DFT results

A thin (001)-oriented layer of Ti2HfSb (about 8 Å thick (on the ordered crystal's own axes), with Nb for the outermost Ti) was studied in HISS, where its workfunction equals 4.29 eV.
The (110) surface of PrAlGe (I41md) (4.4 Å film) was studied in DFT (PBEsol), where its workfunction equals 3.48 eV.
Within DFT (r2SCAN), a (11-20)-oriented trigonal AuInSb2 surface (P3m1) (8.6 Å film) (remark: doubtful) is found to have a workfunction of 4.49 eV.
Within DFT (PBEsol), a thin (001)-oriented layer of CuPt2 (about 11 Å thick, with Ni for the outermost Pt) is found to have a workfunction of 4.90 eV.
a (0001)-oriented hexagonal Ag3Te surface (P63/mmc) (9.5 Å film) was studied in mBEEF, where its workfunction equals 4.31 eV.
A thin (001)-oriented layer of Ga2Zn2Au5 (about 10 Å thick (on the ordered crystal's own axes), with Ag for the outermost Au) was studied in DFT (PBEsol), where its workfunction equals 4.26 eV.
Within DFT (r2SCAN), the (11-20) surface of Co2PdNi (P-6m2) (5.1 Å film) is found to have a workfunction of 4.43 eV.
a (101)-oriented tetragonal ZnAg4Ca5 surface (P4/mmm) (3.6 Å film) was studied in DFT-LDA, where its workfunction equals 3.19 eV.
a (110)-oriented cubic ordered Ba0.5Ca0.5Au surface (Fm-3m) (10.7 Å film) was studied in HSEsol, where its workfunction equals 2.27 eV.
a (010)-oriented monoclinic Sn3Au3Ca surface (P21/m) (4.7 Å film) was studied in hybrid DFT (HSE06), where its workfunction equals 3.22 eV.
a (010)-oriented orthorhombic NiCa2 surface (Pnma) (7.9 Å film) was studied in DFT (PBEsol), where its workfunction equals 2.81 eV.
a (10-10)-oriented trigonal Ni2YMgSi2 surface (P-3m1) (17.4 Å film) was studied in SCAN+rVV10, where its workfunction equals 4.78 eV.